{"formula": "Co4Pt", "sg": "I4/m", "case": "(110) surface, 8.0 Å film", "xc": "PET-OMat-S (machine-learned potential)", "surface energy [J/m2]": 2.52}
{"formula": "Al3IrRu2Sc3(10-10) surface", "sg": "P-62m, No. 189", "case": "slab thickness = 11.7 Å", "xc": "DFT (r2SCAN)", "mean distance to the nearest neighbour [Å]": 2.566, "distance between the film's outermost nuclei [Å]": 10.37, "shortest distance between two atoms [Å]": 2.475}
{"formula": "Sc4Si2N", "sg": "I4/mmm, No. 139", "xc": "DFT (r2SCAN)", "density of states within about 0.4 eV of the Fermi level [states/eV per atom]": 0.647}
{"formula": "ZnCd3S3Se(010) surface", "sg": "Cm, No. 8", "case": "slab thickness = 8.1 Å", "xc": "HLE16", "electron affinity [eV]": 4.52}
{"formula": "Sb6Se4Te5", "sg": "C2/m", "case": "sheet, 1 layer", "xc": "rVV10", "hole mass (harmonic mean over directions) [m_e]": 0.326}
{"formula": "Au2CaSi2", "case": "(100) slab, about 11 Å thick, with copper in place of the outermost gold", "xc": "DFT (PBEsol)", "work function [eV]": 4.17}
{"formula": "CaK8Se9", "sg": "P1, No. 1", "case": "pair in the close arrangement", "xc": "hybrid DFT (HSE06)", "calculated widest gap near the Fermi level [eV]": 0.426, "calculated gap between filled and empty levels [eV]": 0.000}
{"formula": "NiAsO4", "sg": "I41md", "case": "(110) surface, 13.2 Å film", "xc": "hybrid DFT (HSE06)", "magnetic moment [μB/atom]": 0.17}
{"formula": "delafossite LaCuO2", "sg": "R-3m", "case": "Cr substituting for Cu, 1 in 8", "xc": "PBEsol0", "remark": "doubtful: differences from other cells or methods may come from unequal k-meshes, smearings or other settings", "largest spin moment on one atom [μB]": 3.415}
{"formula": "AlTaB", "sg": "C2/c, No. 15", "case": "carbon-on-boron substitution, on 1 of 10 sublattice sites", "xc": "DFT (PBEsol)", "density of states within about 0.4 eV of the Fermi level [states/eV per atom]": 0.339}
{"formula": "KInCl3", "sg": "R-3", "case": "Pb substituting for In (site 2 of 2), 25% Pb", "xc": "hybrid DFT (HSE06)", "calculated widest gap near the Fermi level [eV]": 0.981, "calculated gap between filled and empty levels [eV]": 0.714, "net spin moment of the cell [μB]": 0.995, "largest spin moment on one atom [μB]": 0.409}
{"formula": "HgCd5S6", "sg": "P2, No. 3", "case": "nitrogen-on-sulfur substitution (next to 4 Cd), on 1 of 12 sublattice sites", "xc": "DFT (r2SCAN)", "lattice constant a [Å]": 5.803, "lattice constant b [Å]": 5.801, "lattice constant c [Å]": 9.253, "mean distance from the doped site to its 4 nearest neighbours [Å]": 2.188, "change in volume per atom [%]": -3.859}